Simulation summary

Task: estimate the DFT (PBEsol) result for O3-NaScO$_2$ (space group R-3m) (P = 4 GPa) (remark: doubtful; without LO-TO splitting).
Answer: highest zone-center phonon 546 cm⁻¹

Task: estimate the PET-OMat-S (machine-learned potential) result for LuNi$_2$Ga$_2$ (space group I4/mmm) (remark: without LO-TO splitting).
Answer: highest zone-center phonon 260 cm⁻¹